Simulation summary

formula & symmetry & case & experiment & functional & remark & result \\
\hline
CoBaS$_{2}$O$_{8}$ & C2/m & - & - & WC & - & largest spin moment on one atom 2.579 μB \\
NbHf$_{2}$TiO$_{8}$ & Cmmm & neutral oxygen vacancy defect (Vac$_{\mathrm{O}}$) (next to 2 Hf and 1 Nb), supercell of 24 atoms & - & r2SCAN meta-GGA & doubtful: the cell's symmetry or starting geometry may have kept it from a lower structure & largest spin moment on one atom 0.491 μB \\
PtNi$_{2}$F$_{8}$ (1 1 0) & C2/m & 10.8 Å thick & - & HISS & not the ground state & largest spin moment on one atom 1.818 μB \\
VCdO$_{3}$ (1 0 0) & Pnma & 7.1 Å thick & - & r2SCAN+D3(BJ) & - & largest spin moment on one atom 0.779 μB \\
ReZnF$_{6}$ (11$\bar{2}$0) & R$\bar{3}$ & 7.8 Å thick & - & HISS & - & largest spin moment on one atom 1.841 μB \\
ULi$_{3}$O$_{4}$ & I4/mmm & - & - & HSE06 hybrid DFT & - & largest spin moment on one atom 1.076 μB \\
NiCsI$_{3}$ (10$\bar{1}$0) & P6$_{3}$/mmc & 20.5 Å thick & - & r2SCAN+rVV10 & not the ground state & largest spin moment on one atom 1.433 μB \\
CoAgF$_{4}$ & Cmmm & - & - & r2SCAN meta-GGA & not the ground state & largest spin moment on one atom 3.082 μB \\
CrBr$_{2}$ (0 0 1) & P4$_{2}$/mnm & 7.5 Å thick & - & HSE06 hybrid DFT & - & largest spin moment on one atom 3.857 μB \\
MnRbFrF$_{6}$ (1 1 0) & F$\bar{4}$3m & 12.5 Å thick & - & HISS & - & largest spin moment on one atom 2.682 μB \\
UOSe (1 0 0) & P4/nmm & 5.7 Å thick & - & PBEsol+SOC & - & largest spin moment on one atom 1.799 μB; largest orbital moment on one atom, in size 2.866 μB \\
NiRbBr$_{3}$ (11$\bar{2}$0) & P6$_{3}$/mmc & 10.9 Å thick & - & GGA-PBEsol & not the ground state & largest spin moment on one atom 1.371 μB \\
Ti$_{2}$V$_{2}$O$_{7}$ (0 1 0) & P$\bar{1}$ & 5.0 Å thick & - & r2SCAN meta-GGA & - & largest spin moment on one atom 1.516 μB \\
Ti2ZrMoTe8 & - & sheet & - & HSE06 hybrid DFT & - & largest spin moment on one atom 2.159 μB \\
Sc7NiI12 & R-3 & - & - & r2SCAN+rVV10 & - & largest spin moment on one atom 0.571 μB \\
MnMgTeO$_{6}$ & P312 & - & - & r2SCAN+rVV10 & not the ground state & largest spin moment on one atom 2.604 μB \\
VSrSi$_{2}$O$_{7}$ & P2$_{1}$/m & substitutional niobium on the vanadium site (Nb$_{\mathrm{V}}$), substituted fraction x = 1/4 & - & MS0 & - & largest spin moment on one atom 1.043 μB \\
MoTaS$_{2}$Te$_{2}$ & P3m1 & - & - & HSE06 hybrid DFT & - & largest spin moment on one atom 0.440 μB \\
KGdS2 & R-3m & (11-20) surface, 8.1 Å film & - & r2SCAN meta-GGA & - & largest spin moment on one atom 7.002 μB \\
V$_{2}$Ga$_{2}$O$_{7}$ (0 1 0) & C2/m & 12.8 Å thick & - & DFT-LDA & - & largest spin moment on one atom 0.922 μB \\
AlFe$_{2}$LaO$_{6}$ (1 0 0) & Imm2 & 8.4 Å thick & - & r2SCAN meta-GGA & - & largest spin moment on one atom 3.991 μB \\
CaIrO3-type NiNaF$_{3}$ & - & - & NiNaF3 (perovskite, Pnma): ordered moment = 2.2 μB (for Ni, neutron diffraction) & PBEsol+SOC & not the ground state & largest spin moment on one atom 1.663 μB; largest orbital moment on one atom, in size 0.147 μB \\
Ca$_{2}$SeTe & P4/mmm & substitutional arsenic on the selenium site (As$_{\mathrm{Se}}$), doped with 10% arsenic & - & r2SCAN+D3(BJ)-ATM & doubtful: differences from other cells or methods may come from unequal k-meshes, smearings or other settings & largest spin moment on one atom 0.547 μB \\
CuTa2O6 & Imm2 & - & - & GGA-PBEsol & - & largest spin moment on one atom 0.577 μB \\
Na$_3$CoO$_2$ & P4$_2$/mnm & - & - & GGA-PBEsol & - & largest spin moment on one atom 1.640 μB \\
Ce$_{2}$SeF$_{4}$ (10$\bar{1}$1) & R$\bar{3}$m & 3.5 Å thick & - & GGA-PBEsol & - & largest spin moment on one atom 0.851 μB \\
FeNa$_{4}$O$_{3}$ & Cc & neutral sodium vacancy defect (Vac$_{\mathrm{Na}}$) (site 4 of 4), supercell of 32 atoms & - & HSE06 hybrid DFT & - & largest spin moment on one atom 3.398 μB \\
CaCoAsO4F & C2/c & - & - & r2SCAN+rVV10 & - & largest spin moment on one atom 2.637 μB \\
K2MnH6 & Fm-3m & (110) surface, 5.7 Å film & - & DFT-LDA & - & largest spin moment on one atom 3.349 μB \\
Al$_{8}$P$_{7}$As & Amm2 & neutral phosphorus vacancy defect (Vac$_{\mathrm{P}}$) (site 2 of 5), supercell of 32 atoms & - & GGA-PBEsol & - & largest spin moment on one atom 0.070 μB \\
beta2-UNa$_{2}$F$_{6}$ & - & - & - & GGA-PBEsol & - & largest spin moment on one atom 1.661 μB \\
CoSb$_{2}$F$_{12}$ & P$\bar{1}$ & nanosheet, thickness 1 layer & - & GAM & - & largest spin moment on one atom 2.730 μB \\